With PBEsol, we obtain for A15 Nb3Ga [Pm-3n] a density of states within about 0.4 eV of the Fermi level of 1.255 states/eV per atom.
Calculations on MgZn4S5 (100) [Imm2] (film thickness 5.7 Å) with r2SCAN+D4 yield a theoretical smallest direct gap of 3.137 eV.
With HSE06, we obtain for CuTaS3 (001) [Pnma] (film thickness 11.7 Å) an ionization potential of 6.17 eV.
With PBEsol, we obtain for the (110) surface of B2 ScRh [Pm-3m] (11.3 Å film) a work function of 4.05 eV.
Calculations on C14 ZrMn2 [P63/mmc] with PBEsol yield a volume of 13.8 Å³ per atom.
Calculations on TaNbN2 [Pmma] with PBE yield a lattice constant a of 5.597 Å, a lattice constant b of 2.978 Å and a lattice constant c of 5.152 Å.
Calculations on a sheet of Sb2TeSe2 with HSE06@PBE yield an electron affinity of 4.07 eV.
Calculations on a Zn_Ga center in CuGaSe2 [P3m1] (sublattice concentration 1/9) with PW91 yield a density of states within about 0.4 eV of the Fermi level of 0.151 states/eV per atom.